Simulation summary

Cr1 N3 Si1 Zr1 [P3m1, No. 156]; MACE-MPA-0 (machine-learned potential); volume: 9.6 Å³/atom
Fe2Co2N [P4/mmm], +0.8% biaxial strain in the (001) plane; DFT (PBE); volume: 10.7 Å³/atom
Cl5 Cs3 K2 [P4/mmm, No. 123], lattice fixed to that of Cs₃Rb₂Cl₅; r2SCAN+D4; computed band-gap energy: 5.44 eV
Ta3CN2 [Amm2], +2.25% uniaxial strain along [010]; DFT (PBEsol); volume: 11.6 Å³/atom
C2 Hf1 Si1 [P6₃mc, No. 186], biaxially strained by +0.8% in the (0001) plane; HSE06@PBE; computed band-gap energy: 1.91 eV
Ge1 N8 Pb1 Si4 [R3m, No. 160]; DFT-LDA; volume: 9.5 Å³/atom
CsCl-type RuTi; PET-OMat-S (machine-learned potential) (remark: without LO-TO splitting); highest-frequency Γ mode without LO–TO splitting: 214 cm^-1
Al1 N3 Sc1 Y1 [C2/m, No. 12]; DFT (PBE); directionally averaged hole effective mass (harmonic mean): 0.424 m_0
Bi1 Cu1 Se1 Te1 [Pmc2₁, No. 26], biaxially strained by +1% in the (100) plane; DFT (PBE); d_max from Bi to its first coordination shell: 3.286 Å; strain component in the direction normal to (100): -0.591 %
Ge1 O8 Si2 Zr1 [C2, No. 5], biaxially strained by -4.5% in the (100) plane; rigid-ion Morse (force field); E(ε) − E(0): 2.376 meV/atom; half-trace of the in-plane stress tensor (compression negative): -0.531 GPa
Br2 H1 Mg1 Na1 [Pmmm, No. 47]; DFT (PBEsol); directionally averaged hole effective mass (harmonic mean): 1.167 m_0
TiCoPtAl [P4mm], on the lattice of TiCoNiAl; SCAN; DOS within ~0.2 eV of E_F: 0.943 states/eV per atom; mean magnitude of the group velocity on the Fermi surface: 3.144 10⁵ m/s
LiInPBr [R3m]; PBE+D3(BJ); unit-cell parameter a: 4.024 Å; c lattice constant: 19.43 Å; ρ: 4.253 g/cc; mean nearest-neighbour (NN) spacing: 2.563 Å
GeSiO4 [I41md], +1% biaxial strain in the (001) plane, other dimensions held; rigid-ion Morse (force field); E(ε) − E(0): 3.168 meV/atom; half-trace of the in-plane stress tensor (compression negative): 5.506 GPa
Hf1 N4 Ti3 [C2/m, No. 12]; GFN1-xTB (tight binding); volume: 9.4 Å³/atom
Cd1 O2 Zn1 [Pmc2₁, No. 26], Pm site ordering, fraction of unlike pairs = 67%; PET-MAD-S 1.6+D3(BJ) (machine-learned potential); volume: 13.7 Å³/atom